Calculated properties

HSE06 predicts that Ga on Si's site in 4H-SiC [P63mc] (4H polytype, charge 0, spin 1/2, on the hexagonal site of Si, about C1 symmetry, nucleus: C with 3 Si at 1.85 to 1.87 Å and 1 Ga at 2.01 Å, 3.26 Å from the atom with the most spin) has an isotropic ¹³C hyperfine coupling constant of 10.4 MHz, a ¹³C anisotropic hyperfine parameter b (A∥ = a + 2b) of 13.5 MHz, an atomic spin population (Voronoi partitioning) of 0.129 electrons, a spin-up minus spin-down s occupation in the atom's PAW sphere of 0.004 electrons and a spin-up minus spin-down p occupation in the atom's PAW sphere of 0.075 electrons.